La8Rh5Ag (I-4, #82), palladium-for-rhodium substitution (PdRh) (site 2 of 2), 1 in 10 / DFT-r2SCAN / substitution energy: 0.1 eV
HfFeRhAl (F-43m, #216), (110) slab, 8.6 Å film / DFT-PBEsol / density of states within about 0.2 eV of the Fermi level: 0.682 states/eV per atom / spin polarisation near the Fermi level: -42.91 % / largest spin moment on one atom: 1.548 μB